monoclinic BaSrLaTaO6 (Cm), uniaxial [001] strain of -3% by hybrid DFT (HSE06) → a 10.31 Å, cell length b 6.121 Å, c-axis lattice parameter 5.894 Å, theoretical density 6.875 g/cm3, mean NN distance 2.138 Å, distance from lanthanum to the closest atom in its first coordination shell 2.346 Å